Computed values

- Ni4Co4AsP3 (space group I4mm, No. 107), at 10 GPa: DFT-PBEsol (remark: without LO-TO splitting) highest Γ-point phonon frequency 505 cm⁻¹
- Cd2STe (space group Pmn21), at 1.5 GPa: DFT-PBEsol cell volume per atom 28.2 A^3/atom
- VMgO2 (space group C2/m, No. 12): PBEsol+U me* 0.38 m_e
- La2MgO4 (space group Imma, No. 74): DFT-PBEsol (remark: doubtful) hole effective mass mh* harmonically averaged over directions 1.431 m_e